First-principles data

[DFT-r2SCAN] CuAu-I ordered InGaAs2 (P-4m2, No. 115), vacancy–tellurium complex (V_{As}–Te_{As}), In and Ga in alternate (001) planes (the real alloy is mostly random), charge 0 (remark: such values missed their lab check, which had only other elements; one k-point can split like atoms by about 0.3 eV): initial-state shift in In 3d core-electron binding energy (ΔCEBE) from its perfect-crystal value, for a single atom 1.1 Å from the defect center = 0.28 eV, initial-state shift in In 3d core-electron binding energy (ΔCEBE) from its perfect-crystal value, for a single atom 2.9 Å from the defect center = 0.01 eV, initial-state shift in Ga 2p core-electron binding energy (ΔCEBE) from its perfect-crystal value, for a single atom 3.7 Å from the defect center = -0.48 eV, initial-state shift in Ga 2p core-electron binding energy (ΔCEBE) from its perfect-crystal value, for a single atom 3.8 Å from the defect center = 0.50 eV, initial-state shift in In 3d core-electron binding energy (ΔCEBE) from its perfect-crystal value, for a single atom 4.0 Å from the defect center = 0.21 eV, initial-state shift in Ga 2p core-electron binding energy (ΔCEBE) from its perfect-crystal value, for a single atom 4.0 Å from the defect center = 0.08 eV